We ran HSE06 on Na on B's site in cubic BAs (F-43m) (charge -2, Na relaxed off the site, like an interstitial beside a vacancy) (remark: from a small supercell, whose images affect the defect strongly; rough, as a distortion around the defect is nearly unstable) and found that its on-site force constant of Na along the softest direction is 5.7 eV/Å², its on-site force constant of Na along the intermediate principal axis is 14.4 eV/Å² and its on-site spring constant k_max of sodium in the direction of greatest stiffness is 14.4 eV/Å².